Calculated properties

DFT (r2SCAN) predicts that an O atom (bonded to 1 Ga and 3 Zn; 3.52 Å from the defect) at an O vacancy holding two H (charge 0; as two H on metals; the missing O was bonded to 1 In, 1 Ga and 1 Zn; nearest metals Zn at 1.5 Å, Ga at 2.0 Å, In at 2.2 Å, Ga at 2.8 Å and Zn at 3.7 Å) in amorphous phase of In-Ga-Zn-O with 2:1:1 cation stoichiometry (remark: such values missed their lab check; a learned potential made the glass) has a NQCC C_Q for ¹⁷O of 3.64 MHz and an asymmetry parameter η of the electric field gradient tensor of 0.13. r2SCAN+rVV10 predicts that the reaction Si-O + H2O → Si-OH + H-O of one molecule with one Si-O bond in OSG (SiCOH) with one methyl group per three Si atoms (modeled as Si₃₀C₁₀O₅₅H₃₀) (at one 1.63 Å bond picked for a low product, with the attacked Si bonded to 3 O and 1 C, and the leaving O to 2 Si at an angle of 151° to the bond, with the molecule beside it, before it reacts) (remark: the glass is a bond-switching model) has a net Bader charge of the silicon atom under attack of 3.14 e, a q_Bader(leaving O) of -1.66 e, a QTAIM charge of the molecule's O atom of -1.28 e and a transferred-H Bader charge of 0.63 e. DFT (r2SCAN) gives Y-doped polar orthorhombic Hf₀.₅Zr₀.₅O₂ (Pca2₁) with Y on 12.5% of cation sites and charge-compensating vacancies on 3.12% of O sites ((111)-oriented film at -2% biaxial strain, single Hf₁₄Zr₁₄Y₄O₆₂ special quasirandom structure) (remark: not checked against measurements) a calculated band gap (counting any defect levels) of 4.28 eV. r2SCAN+rVV10 predicts that O* on clean NiAl(110) (adsorbate loading of 1.08 per nm²) has a net atoms-in-molecules (Bader) charge on the adsorbate of -1.57 e, an adsorbate-induced work-function shift, Δφ of 0.06 eV and an absolute value of the Hirshfeld magnetic moment on the adsorbate of 0.00 μ_B. r2SCAN+rVV10 gives structurally rearranged NH₂- and NH-functionalized amorphous Si₃N₄ with fluorine in place of 1.7 NH₂ groups per square nanometer (1.16 nm² surface cell) (remark: one patch of a glass that a learned potential made) a surface-modification-induced change in vacuum level relative to the electrostatic potential at the slab center of 0.42 eV. transition-state theory on r2SCAN+rVV10 gives trimethylaluminium adsorbed on a full inhibitor layer of acetic acid (bound by AcOH + OH* → C2H3O2* + H2O; 3.4 per nm²) on amorphous SiO2 with 4.1 OH per nm² (1.45 nm² cell, gas at 10 Pa) (remark: not checked against measurements; one patch of a glass that a learned potential made; the slab has a lower form; with estimated vibrations) a log10 θeq of the intact molecule at 250 °C, neglecting reactions of -2.7. scalar-relativistic r2SCAN predicts that the O + Pt system (two neutral atoms in free space) (lowest unrestricted SCF solution located) has a net number of unpaired electrons at 1.1 Å of 2, a net number of unpaired electrons at 1.2 Å of 2, a net number of unpaired electrons at 1.3 Å of 2, a net number of unpaired electrons at 1.4 Å of 2 and a net number of unpaired electrons at 1.5 Å of 2. rev-vdW-DF2 gives the reaction cyclo[C(CHCH2)CHCHCHCH]* → cyclo[C(CHCH)CHCHCHCH]* + H* on Al-terminated RuAl(100) a C-H bond length in the transition state (breaking bond) of 1.59 angstrom, a magnitude of the imaginary vibrational wavenumber at the saddle point, slab kept rigid of 542 1/cm, a Bader charge on the adsorbate in the transition state (net) of -2.14 e and a zero-point energy correction to the forward activation energy of -0.17 eV.